{"formula": "Be-Ge co-doped wurtzite AlN with 4.17% Be and 4.17% Ge on the cation sites", "case": "zero stress, single Al44Be2Ge2N48 SQS, homogeneous polarization switching via the nonpolar h-BN-like phase", "xc": "LDA", "remark": "not checked against measurements", "switching barrier [meV per formula unit]": 213.4, "energy of the reversed state relative to the start, with the dopants left in place [meV per formula unit]": 0.3, "spontaneous polarization (half the charge switched along c) [μC/cm²]": 137.3}
{"formula": "polar Pca2₁ HfO2 with cation-site fractions of 6.25% Sc and 3.12% Mo", "case": "unstressed, one Hf29Sc2MoO64 SQS, uniform polarization inversion, SA-type oxygen displacement across the cation planes, Pbcm structure on the path", "xc": "HSE06 on r2SCAN+rVV10 geometries", "remark": "not checked against measurements", "switching barrier [meV per formula unit]": 191.8}